Calculated properties

r2SCAN run on Pt3IrNi12Sc6Si7 (R3m, No. 160) finished: bulk modulus K = 183 GPa
r2SCAN+rVV10 run on La5KC2Cl10 (P21/c, No. 14) finished: modulus of rigidity (G) = 17 GPa, elastic modulus = 45 GPa